Relaxed structures from a DFT study of Mn at the coincidence interface of Rh(111) with N-terminated TiN(111)

They can include metastable forms and reference structures, such as a clean host or a free molecule. Learned potentials proposed many of the starting structures, and made any amorphous part.

A slab (MnN52Rh95Ti39, net moment 0.5 μB), relaxed in r2SCAN with the first 42 atoms held:
187
Lattice="10.7495 0 0 -5.3747 9.3093 0 0 0 32.72" pbc="T T F"
Ti 4.55 0.288 12.48
Ti 7.422 0.958 12.477
Ti -0.469 1.658 12.48
Ti 2.421 2.4 12.529
Ti 5.373 3.112 12.477
Ti 8.263 3.81 12.477
Ti 0.378 4.551 12.488
Ti 3.299 5.223 12.488
Ti 6.228 5.936 12.48
Ti -1.627 6.724 12.529
Ti 1.257 7.416 12.488
Ti 4.141 8.067 12.529
Ti -3.73 8.833 12.622
N 0.759 2.892 13.415
N 3.698 3.566 13.418
N -1.256 5.034 13.418
N 1.645 5.73 13.367
N 4.545 6.382 13.415
N -0.37 7.916 13.415
N 2.493 8.59 13.418
N 2.907 0.768 13.537
N 5.789 1.435 13.547
N 8.667 2.158 13.547
N 6.601 4.289 13.547
N -3.284 7.118 13.537
N 5.31 9.304 13.537
Rh 4.339 1.011 15.246
Rh 9.76 1.114 15.246
Rh 6.96 5.757 15.246
Rh 1.761 1.071 15.317
Rh 6.95 1.084 15.296
Rh 8.39 3.339 15.296
Rh 0.394 3.373 15.324
Rh 3.078 3.438 15.32
Rh 5.717 3.459 15.296
Rh -1.057 5.635 15.32
Rh 1.645 5.73 15.347
Rh 4.311 5.826 15.324
Rh -2.448 7.959 15.317
Rh 0.228 7.992 15.324
Rh 2.913 8.118 15.32
Rh 5.621 8.16 15.317
N 10.744 0 6.517
N 2.882 0.716 6.517
N 5.777 1.433 6.506
N 8.676 2.148 6.506
N 0.817 2.862 6.507
N 3.711 3.579 6.506
N 6.607 4.301 6.506
N -1.251 5.017 6.506
N 1.645 5.73 6.5
N 4.543 6.448 6.507
N -3.316 7.166 6.517
N -0.425 7.881 6.507
N 2.475 8.595 6.506
Ti 9.091 0.48 7.276
Ti 1.232 1.195 7.285
Ti 4.125 1.907 7.276
Ti 7.02 2.627 7.264
Ti -0.835 3.346 7.268
Ti 2.057 4.059 7.264
Ti 4.95 4.774 7.267
Ti -2.906 5.495 7.276
Ti -0.008 6.21 7.264
Ti 2.887 6.923 7.264
Ti 5.779 7.639 7.285
Ti -2.075 8.356 7.285
Ti 0.821 9.07 7.268
N 4.533 0.24 8.817
N 7.434 0.955 8.804
N -0.419 1.667 8.817
N 2.467 2.384 8.816
N 5.364 3.104 8.804
N 8.261 3.822 8.804
N 0.406 4.534 8.805
N 3.3 5.255 8.805
N 6.196 5.974 8.817
N -1.664 6.691 8.816
N 1.229 7.401 8.805
N 4.132 8.115 8.816
N -3.73 8.833 8.833
Ti 5.792 1.431 9.93
Ti 8.669 2.162 9.93
Ti 0.806 2.869 9.93
Ti 3.71 3.557 9.933
Ti 6.597 4.288 9.93
Ti -1.27 5.028 9.933
Ti 1.645 5.73 9.908
Ti 4.542 6.435 9.93
Ti -0.413 7.887 9.93
Ti 2.495 8.606 9.934
Ti 10.748 0 9.969
Ti 2.88 0.712 9.969
Ti -3.319 7.17 9.968
N -0.842 3.339 11.145
N 2.057 4.056 11.124
N 4.96 4.772 11.145
N -0.011 6.211 11.124
N 2.889 6.924 11.124
N 0.817 9.08 11.146
N 9.083 0.484 11.16
N 1.233 1.187 11.186
N 4.132 1.912 11.16
N 7.02 2.627 11.16
N -2.906 5.486 11.16
N 5.786 7.645 11.185
N -2.084 8.358 11.185
Rh 0.306 0.335 17.485
Rh 3.019 0.28 17.485
Rh 5.675 0.287 17.487
Rh 8.35 0.323 17.488
Rh -1.029 2.632 17.487
Rh 1.682 2.633 17.504
Rh 4.361 2.629 17.487
Rh 7.021 2.627 17.511
Rh -2.398 4.93 17.487
Rh 0.309 4.947 17.507
Rh 2.991 4.963 17.507
Rh 5.666 4.964 17.487
Rh -1.056 7.248 17.504
Rh -3.76 7.267 17.495
Rh 1.637 7.28 17.506
Rh 4.312 7.311 17.503
Rh 0.302 1.848 19.676
Rh 2.991 1.849 19.686
Rh 5.676 1.85 19.678
Rh 8.364 1.851 19.678
Rh -1.044 4.177 19.681
Rh 1.646 4.175 19.7
Rh 4.334 4.175 19.681
Rh 7.019 4.178 19.677
Rh -2.389 6.505 19.693
Rh 0.3 6.508 19.692
Rh 2.99 6.509 19.692
Rh 5.677 6.508 19.684
Rh -3.73 8.836 19.687
Rh -1.046 8.835 19.677
Rh 1.645 8.836 19.683
Rh 4.334 8.837 19.687
Rh 1.646 1.07 21.877
Rh 4.334 1.074 21.887
Rh 7.022 1.077 21.889
Rh 9.71 1.081 21.887
Rh 0.303 3.407 21.892
Rh 2.989 3.403 21.895
Rh 5.675 3.401 21.89
Rh 8.364 3.405 21.89
Rh -1.049 5.733 21.876
Rh 1.645 5.728 21.895
Rh 4.337 5.73 21.873
Rh 7.017 5.727 21.89
Rh -2.384 8.058 21.893
Rh 0.306 8.055 21.887
Rh 2.99 8.057 21.89
Rh 5.674 8.058 21.892
Rh 0.307 0.303 24.064
Rh 2.983 0.301 24.064
Rh 5.675 0.297 24.066
Rh 8.368 0.299 24.067
Rh -1.035 2.633 24.07
Rh 1.644 2.64 24.09
Rh 4.324 2.628 24.071
Rh 7.019 2.629 24.068
Rh 0.312 4.948 24.095
Rh 2.975 4.945 24.094
Rh -2.385 4.96 24.064
Rh 5.668 4.957 24.063
Rh -3.733 7.282 24.075
Rh -1.043 7.277 24.063
Rh 1.646 7.274 24.075
Rh 4.333 7.274 24.064
Rh 0.286 1.84 26.219
Rh 3.009 1.839 26.219
Rh 5.678 1.852 26.223
Rh 8.366 1.853 26.223
Rh -1.059 4.169 26.22
Rh 4.355 4.168 26.22
Rh 7.022 4.18 26.229
Rh -2.377 6.501 26.221
Rh 0.302 6.527 26.219
Rh 2.993 6.528 26.221
Rh 5.67 6.5 26.221
Rh -3.728 8.842 26.222
Rh -1.042 8.832 26.228
Rh 1.647 8.833 26.223
Rh 4.336 8.833 26.228
Mn 1.648 4.178 26.387

A slab (MnN52Rh96Ti39, net moment 4.6 μB), relaxed in r2SCAN with the first 42 atoms held:
188
Lattice="10.7495 0 0 -5.3747 9.3093 0 0 0 32.72" pbc="T T F"
Ti 4.55 0.288 12.48
Ti 7.422 0.958 12.477
Ti -0.469 1.658 12.48
Ti 2.421 2.4 12.529
Ti 5.373 3.112 12.477
Ti 8.263 3.81 12.477
Ti 0.378 4.551 12.488
Ti 3.299 5.223 12.488
Ti 6.228 5.936 12.48
Ti -1.627 6.724 12.529
Ti 1.257 7.416 12.488
Ti 4.141 8.067 12.529
Ti -3.73 8.833 12.622
N 0.759 2.892 13.415
N 3.698 3.566 13.418
N -1.256 5.034 13.418
N 1.645 5.73 13.367
N 4.545 6.382 13.415
N -0.37 7.916 13.415
N 2.493 8.59 13.418
N 2.907 0.768 13.537
N 5.789 1.435 13.547
N 8.667 2.158 13.547
N 6.601 4.289 13.547
N -3.284 7.118 13.537
N 5.31 9.304 13.537
Rh 4.339 1.011 15.246
Rh 9.76 1.114 15.246
Rh 6.96 5.757 15.246
Rh 1.761 1.071 15.317
Rh 6.95 1.084 15.296
Rh 8.39 3.339 15.296
Rh 0.394 3.373 15.324
Rh 3.078 3.438 15.32
Rh 5.717 3.459 15.296
Rh -1.057 5.635 15.32
Rh 1.645 5.73 15.347
Rh 4.311 5.826 15.324
Rh -2.448 7.959 15.317
Rh 0.228 7.992 15.324
Rh 2.913 8.118 15.32
Rh 5.621 8.16 15.317
Mn 6.197 5.981 5.3
N 6.59 4.376 6.444
N 4.616 6.428 6.448
N 2.88 0.7 6.5
N 5.782 1.443 6.487
N 8.663 2.16 6.488
N 0.818 2.863 6.496
N 3.722 3.584 6.523
N -1.259 5.024 6.523
N 1.663 5.737 6.485
N -3.369 7.115 6.455
N -0.434 7.881 6.489
N 2.482 8.588 6.488
N 5.369 9.299 6.534
Ti 9.074 0.495 7.288
Ti 1.238 1.206 7.301
Ti 4.125 1.886 7.29
Ti 7.015 2.637 7.256
Ti -0.829 3.339 7.284
Ti 2.047 4.059 7.282
Ti 0.012 6.219 7.279
Ti 2.899 6.926 7.257
Ti -2.078 8.348 7.274
Ti 0.822 9.072 7.268
Ti 4.899 4.723 7.408
Ti -2.835 5.476 7.417
Ti 5.764 7.714 7.43
N 4.53 0.238 8.778
N 7.435 0.961 8.764
N -0.424 1.675 8.796
N 2.463 2.377 8.796
N 5.371 3.111 8.771
N 8.251 3.828 8.772
N 0.416 4.535 8.784
N 3.312 5.261 8.776
N 6.198 5.975 8.842
N -1.672 6.693 8.784
N 1.233 7.398 8.767
N 4.134 8.107 8.784
N -3.729 8.822 8.8
Ti 5.784 1.434 9.931
Ti 8.664 2.175 9.933
Ti 0.807 2.868 9.935
Ti 1.658 5.728 9.912
Ti -0.41 7.882 9.927
Ti 2.5 8.617 9.933
Ti 10.74 0.012 9.994
Ti 2.868 0.702 9.97
Ti 3.706 3.543 9.959
Ti 6.599 4.292 9.965
Ti -1.255 5.023 9.964
Ti 4.55 6.434 9.967
Ti -3.317 7.165 10
N -0.84 3.338 11.147
N 2.055 4.056 11.124
N -0.006 6.214 11.121
N 2.885 6.927 11.122
N 0.817 9.08 11.136
N 9.077 0.484 11.159
N 1.234 1.188 11.187
N 4.133 1.908 11.159
N 7.019 2.621 11.16
N 4.955 4.768 11.155
N -2.898 5.484 11.171
N 5.784 7.651 11.195
N -2.079 8.36 11.184
Rh 0.304 0.334 17.485
Rh 3.018 0.278 17.485
Rh 5.674 0.285 17.487
Rh 8.348 0.322 17.488
Rh -1.03 2.631 17.487
Rh 1.681 2.631 17.504
Rh 4.359 2.628 17.488
Rh 7.019 2.626 17.511
Rh -2.398 4.928 17.487
Rh 0.307 4.946 17.509
Rh 2.991 4.962 17.508
Rh 5.664 4.962 17.488
Rh -1.057 7.246 17.504
Rh -3.762 7.264 17.485
Rh 1.636 7.279 17.508
Rh 4.31 7.31 17.504
Rh 0.301 1.844 19.678
Rh 2.988 1.845 19.688
Rh 5.674 1.848 19.679
Rh 8.362 1.849 19.68
Rh -1.047 4.176 19.684
Rh 1.644 4.172 19.695
Rh 4.333 4.175 19.684
Rh 7.018 4.177 19.679
Rh -2.392 6.505 19.688
Rh 0.296 6.506 19.695
Rh 2.99 6.507 19.695
Rh 5.678 6.507 19.678
Rh -3.732 8.831 19.681
Rh -1.049 8.832 19.679
Rh 1.643 8.834 19.684
Rh 4.334 8.834 19.689
Rh 1.644 1.073 21.892
Rh 4.334 1.07 21.889
Rh 7.02 1.074 21.892
Rh 9.707 1.076 21.889
Rh 0.299 3.403 21.888
Rh 2.989 3.398 21.891
Rh 5.675 3.398 21.892
Rh 8.36 3.401 21.892
Rh -1.045 5.727 21.891
Rh 1.644 5.727 21.892
Rh 4.329 5.724 21.888
Rh 7.015 5.726 21.889
Rh -2.387 8.054 21.892
Rh 0.304 8.055 21.888
Rh 2.988 8.057 21.892
Rh 5.673 8.055 21.892
Rh 0.299 0.298 24.07
Rh 2.986 0.295 24.069
Rh 5.674 0.295 24.069
Rh 8.363 0.297 24.07
Rh -1.045 2.625 24.069
Rh 1.641 2.624 24.068
Rh 4.328 2.621 24.07
Rh 7.016 2.624 24.071
Rh 2.985 4.949 24.073
Rh -2.392 4.954 24.07
Rh 0.296 4.953 24.073
Rh 5.671 4.951 24.069
Rh -3.735 7.279 24.07
Rh -1.046 7.28 24.069
Rh 1.643 7.279 24.074
Rh 4.33 7.278 24.069
Rh 0.301 1.848 26.222
Rh 2.99 1.847 26.222
Rh 5.677 1.849 26.224
Rh 8.362 1.848 26.224
Rh -1.043 4.174 26.224
Rh 1.645 4.174 26.222
Rh 4.333 4.174 26.224
Rh 7.019 4.174 26.224
Rh -2.388 6.501 26.222
Rh 0.3 6.503 26.223
Rh 2.989 6.502 26.223
Rh 5.676 6.502 26.222
Rh -3.73 8.829 26.222
Rh -1.042 8.83 26.222
Rh 1.645 8.831 26.224
Rh 4.332 8.831 26.223

A slab (MnN52Rh96Ti39, net moment 0.2 μB), relaxed in r2SCAN with the first 42 atoms held:
188
Lattice="10.7495 0 0 -5.3747 9.3093 0 0 0 32.72" pbc="T T F"
Ti 4.55 0.288 12.48
Ti 7.422 0.958 12.477
Ti -0.469 1.658 12.48
Ti 2.421 2.4 12.529
Ti 5.373 3.112 12.477
Ti 8.263 3.81 12.477
Ti 0.378 4.551 12.488
Ti 3.299 5.223 12.488
Ti 6.228 5.936 12.48
Ti -1.627 6.724 12.529
Ti 1.257 7.416 12.488
Ti 4.141 8.067 12.529
Ti -3.73 8.833 12.622
N 0.759 2.892 13.415
N 3.698 3.566 13.418
N -1.256 5.034 13.418
N 1.645 5.73 13.367
N 4.545 6.382 13.415
N -0.37 7.916 13.415
N 2.493 8.59 13.418
N 2.907 0.768 13.537
N 5.789 1.435 13.547
N 8.667 2.158 13.547
N 6.601 4.289 13.547
N -3.284 7.118 13.537
N 5.31 9.304 13.537
Rh 4.339 1.011 15.246
Rh 9.76 1.114 15.246
Rh 6.96 5.757 15.246
Rh 1.761 1.071 15.317
Rh 6.95 1.084 15.296
Rh 8.39 3.339 15.296
Rh 0.394 3.373 15.324
Rh 3.078 3.438 15.32
Rh 5.717 3.459 15.296
Rh -1.057 5.635 15.32
Rh 1.645 5.73 15.347
Rh 4.311 5.826 15.324
Rh -2.448 7.959 15.317
Rh 0.228 7.992 15.324
Rh 2.913 8.118 15.32
Rh 5.621 8.16 15.317
N 10.744 -0.001 6.517
N 2.882 0.715 6.517
N 5.776 1.432 6.506
N 8.675 2.148 6.506
N 0.817 2.861 6.507
N 3.71 3.579 6.506
N 6.606 4.3 6.506
N -1.251 5.016 6.506
N 1.645 5.73 6.5
N 4.543 6.447 6.507
N -3.317 7.166 6.517
N -0.426 7.881 6.507
N 2.475 8.595 6.506
Ti 9.091 0.479 7.276
Ti 1.231 1.195 7.285
Ti 4.124 1.907 7.276
Ti 7.019 2.627 7.264
Ti -0.836 3.346 7.268
Ti 2.056 4.058 7.265
Ti 4.949 4.774 7.268
Ti -2.906 5.494 7.276
Ti -0.009 6.209 7.265
Ti 2.886 6.922 7.265
Ti 5.779 7.639 7.285
Ti -2.076 8.355 7.285
Ti 0.82 9.07 7.267
N 4.533 0.24 8.817
N 7.434 0.955 8.804
N -0.42 1.667 8.817
N 2.467 2.384 8.816
N 5.364 3.104 8.804
N 8.26 3.822 8.804
N 0.405 4.534 8.805
N 3.3 5.255 8.805
N 6.195 5.973 8.817
N -1.664 6.691 8.816
N 1.229 7.401 8.805
N 4.132 8.115 8.816
N -3.73 8.833 8.833
Ti 5.792 1.431 9.93
Ti 8.669 2.162 9.93
Ti 0.806 2.869 9.93
Ti 3.71 3.557 9.934
Ti 6.597 4.288 9.93
Ti -1.271 5.028 9.933
Ti 1.644 5.73 9.909
Ti 4.542 6.435 9.93
Ti -0.414 7.887 9.93
Ti 2.494 8.605 9.934
Ti 10.748 0 9.969
Ti 2.88 0.711 9.969
Ti -3.319 7.17 9.968
N -0.843 3.338 11.145
N 2.057 4.056 11.124
N 4.96 4.772 11.145
N -0.011 6.211 11.125
N 2.889 6.924 11.124
N 0.817 9.08 11.145
N 9.083 0.484 11.16
N 1.233 1.186 11.186
N 4.132 1.912 11.16
N 7.019 2.627 11.159
N -2.906 5.486 11.16
N 5.786 7.645 11.185
N -2.084 8.358 11.185
Rh 0.304 0.334 17.486
Rh 3.019 0.279 17.485
Rh 5.676 0.287 17.489
Rh 8.348 0.323 17.491
Rh -1.032 2.631 17.488
Rh 1.681 2.631 17.504
Rh 4.361 2.628 17.488
Rh 7.019 2.625 17.514
Rh -2.399 4.929 17.488
Rh 0.307 4.947 17.508
Rh 2.991 4.963 17.507
Rh 5.665 4.963 17.488
Rh -1.056 7.247 17.504
Rh -3.762 7.266 17.485
Rh 1.636 7.281 17.508
Rh 4.31 7.312 17.504
Rh 0.303 1.846 19.678
Rh 2.988 1.846 19.687
Rh 5.673 1.85 19.682
Rh 8.364 1.851 19.683
Rh -1.045 4.178 19.683
Rh 1.645 4.174 19.694
Rh 4.332 4.177 19.683
Rh 7.018 4.181 19.679
Rh -2.392 6.506 19.688
Rh 0.296 6.505 19.694
Rh 2.991 6.506 19.694
Rh 5.679 6.509 19.678
Rh -3.731 8.832 19.681
Rh -1.051 8.832 19.678
Rh 1.644 8.833 19.687
Rh 4.337 8.834 19.688
Rh 1.645 1.075 21.891
Rh 4.34 1.074 21.882
Rh 7.021 1.075 21.895
Rh 9.702 1.08 21.883
Rh 0.297 3.404 21.887
Rh 2.991 3.399 21.891
Rh 5.677 3.394 21.885
Rh 8.36 3.397 21.886
Rh -1.045 5.729 21.89
Rh 1.645 5.731 21.891
Rh 4.331 5.726 21.887
Rh 7.016 5.725 21.889
Rh -2.384 8.057 21.891
Rh 0.309 8.06 21.881
Rh 2.985 8.062 21.885
Rh 5.673 8.057 21.891
Rh 0.3 0.295 24.067
Rh 2.988 0.293 24.067
Rh 5.671 0.294 24.08
Rh 8.369 0.297 24.081
Rh -1.044 2.627 24.073
Rh 1.642 2.623 24.066
Rh 4.329 2.622 24.074
Rh 7.018 2.631 24.081
Rh -2.394 4.956 24.067
Rh 0.296 4.955 24.071
Rh 2.988 4.952 24.071
Rh 5.677 4.953 24.066
Rh -3.733 7.281 24.081
Rh -1.047 7.284 24.065
Rh 1.645 7.28 24.078
Rh 4.334 7.282 24.067
Rh 8.362 1.85 26.229
Rh 0.298 1.854 26.225
Rh 2.995 1.853 26.226
Rh 5.678 1.85 26.229
Rh -1.04 4.172 26.227
Rh 1.647 4.176 26.217
Rh 4.333 4.171 26.226
Rh 7.021 4.175 26.237
Rh -2.339 6.477 26.244
Rh 0.307 6.505 26.226
Rh 2.986 6.506 26.226
Rh 5.632 6.478 26.245
Rh -1.04 8.832 26.236
Rh 1.646 8.834 26.229
Rh 4.332 8.834 26.236
Rh -3.729 8.886 26.245
Mn -3.727 7.283 28.168

A slab (MnN52Rh96Ti39), relaxed in r2SCAN with the first 42 atoms held:
188
Lattice="10.7495 0 0 -5.3747 9.3093 0 0 0 32.72" pbc="T T F"
Ti 4.55 0.288 12.48
Ti 7.422 0.958 12.477
Ti -0.469 1.658 12.48
Ti 2.421 2.4 12.529
Ti 5.373 3.112 12.477
Ti 8.263 3.81 12.477
Ti 0.378 4.551 12.488
Ti 3.299 5.223 12.488
Ti 6.228 5.936 12.48
Ti -1.627 6.724 12.529
Ti 1.257 7.416 12.488
Ti 4.141 8.067 12.529
Ti -3.73 8.833 12.622
N 0.759 2.892 13.415
N 3.698 3.566 13.418
N -1.256 5.034 13.418
N 1.645 5.73 13.367
N 4.545 6.382 13.415
N -0.37 7.916 13.415
N 2.493 8.59 13.418
N 2.907 0.768 13.537
N 5.789 1.435 13.547
N 8.667 2.158 13.547
N 6.601 4.289 13.547
N -3.284 7.118 13.537
N 5.31 9.304 13.537
Rh 4.339 1.011 15.246
Rh 9.76 1.114 15.246
Rh 6.96 5.757 15.246
Rh 1.761 1.071 15.317
Rh 6.95 1.084 15.296
Rh 8.39 3.339 15.296
Rh 0.394 3.373 15.324
Rh 3.078 3.438 15.32
Rh 5.717 3.459 15.296
Rh -1.057 5.635 15.32
Rh 1.645 5.73 15.347
Rh 4.311 5.826 15.324
Rh -2.448 7.959 15.317
Rh 0.228 7.992 15.324
Rh 2.913 8.118 15.32
Rh 5.621 8.16 15.317
N 10.744 0 6.517
N 2.882 0.716 6.517
N 5.777 1.433 6.506
N 8.676 2.148 6.506
N 0.818 2.862 6.507
N 3.711 3.579 6.506
N 6.607 4.301 6.506
N -1.251 5.017 6.506
N 1.645 5.73 6.5
N 4.543 6.448 6.507
N -3.316 7.166 6.517
N -0.425 7.881 6.507
N 2.476 8.595 6.506
Ti 9.091 0.48 7.276
Ti 1.232 1.195 7.285
Ti 4.125 1.907 7.276
Ti 7.02 2.627 7.264
Ti -0.835 3.346 7.268
Ti 2.057 4.059 7.265
Ti 4.95 4.774 7.267
Ti -2.905 5.495 7.275
Ti -0.008 6.21 7.264
Ti 2.887 6.923 7.264
Ti 5.779 7.639 7.285
Ti -2.075 8.356 7.285
Ti 0.821 9.07 7.267
N 4.534 0.24 8.817
N 7.434 0.955 8.804
N -0.419 1.667 8.817
N 2.467 2.384 8.816
N 5.364 3.104 8.804
N 8.261 3.822 8.804
N 0.406 4.534 8.805
N 3.3 5.255 8.805
N 6.196 5.974 8.817
N -1.664 6.691 8.816
N 1.229 7.401 8.805
N 4.132 8.115 8.816
N -3.73 8.833 8.833
Ti 5.792 1.431 9.93
Ti 8.669 2.162 9.93
Ti 0.807 2.869 9.93
Ti 3.71 3.557 9.933
Ti 6.597 4.288 9.93
Ti -1.271 5.028 9.934
Ti 1.644 5.73 9.909
Ti 4.542 6.435 9.93
Ti -0.414 7.887 9.93
Ti 2.494 8.606 9.934
Ti 10.748 0 9.968
Ti 2.88 0.712 9.968
Ti -3.319 7.17 9.968
N -0.842 3.338 11.145
N 2.057 4.056 11.124
N 4.96 4.772 11.145
N -0.011 6.211 11.125
N 2.889 6.924 11.124
N 0.817 9.08 11.145
N 9.083 0.484 11.16
N 1.233 1.186 11.186
N 4.132 1.912 11.16
N 7.019 2.627 11.16
N -2.905 5.486 11.16
N 5.786 7.645 11.185
N -2.084 8.358 11.185
Rh 0.301 0.333 17.486
Rh 3.016 0.278 17.485
Rh 5.672 0.285 17.487
Rh 8.346 0.321 17.489
Rh -1.033 2.629 17.488
Rh 1.678 2.629 17.505
Rh 4.357 2.628 17.489
Rh 7.017 2.625 17.512
Rh -2.402 4.926 17.487
Rh 0.305 4.944 17.508
Rh 2.99 4.96 17.509
Rh 5.66 4.96 17.489
Rh -1.059 7.245 17.503
Rh -3.765 7.262 17.485
Rh 1.634 7.277 17.507
Rh 4.308 7.309 17.505
Rh 0.296 1.841 19.68
Rh 2.983 1.838 19.688
Rh 5.671 1.842 19.679
Rh 8.36 1.846 19.681
Rh -1.051 4.174 19.682
Rh 1.636 4.17 19.694
Rh 4.328 4.172 19.686
Rh 7.017 4.175 19.68
Rh -2.395 6.503 19.688
Rh 0.29 6.504 19.694
Rh 2.984 6.507 19.694
Rh 5.676 6.508 19.678
Rh -3.735 8.828 19.68
Rh -1.053 8.828 19.678
Rh 1.639 8.831 19.683
Rh 4.33 8.833 19.69
Rh 1.641 1.071 21.89
Rh 4.328 1.067 21.888
Rh 7.012 1.072 21.891
Rh 9.701 1.072 21.894
Rh 0.295 3.401 21.886
Rh 2.99 3.398 21.878
Rh 5.664 3.397 21.879
Rh 8.352 3.399 21.891
Rh -1.051 5.723 21.891
Rh 1.639 5.723 21.891
Rh 4.324 5.714 21.875
Rh 7.009 5.722 21.888
Rh 2.982 8.05 21.89
Rh 5.668 8.047 21.89
Rh -2.393 8.051 21.892
Rh 0.299 8.051 21.889
Rh 0.291 0.295 24.073
Rh 2.975 0.289 24.075
Rh 5.672 0.289 24.075
Rh 8.359 0.294 24.074
Rh -1.052 2.618 24.072
Rh 1.638 2.621 24.059
Rh 4.322 2.614 24.073
Rh 7.006 2.621 24.061
Rh -2.395 4.946 24.075
Rh 0.287 4.945 24.078
Rh 2.977 4.945 24.077
Rh 5.666 4.947 24.072
Rh -3.743 7.279 24.075
Rh -1.052 7.275 24.068
Rh 1.639 7.279 24.078
Rh 4.323 7.27 24.059
Rh 2.985 1.844 26.224
Rh 5.668 1.847 26.224
Rh 0.329 1.863 26.25
Rh -1.05 4.172 26.24
Rh 1.641 4.17 26.224
Rh 4.326 4.17 26.225
Rh 7.009 4.17 26.225
Rh -2.394 6.497 26.223
Rh 0.293 6.499 26.224
Rh 2.983 6.495 26.224
Rh 5.668 6.494 26.224
Rh -3.736 8.825 26.239
Rh -1.049 8.825 26.223
Rh 1.637 8.826 26.241
Rh 8.321 1.864 26.252
Rh 4.326 8.786 26.25
Mn 9.704 1.068 28.193
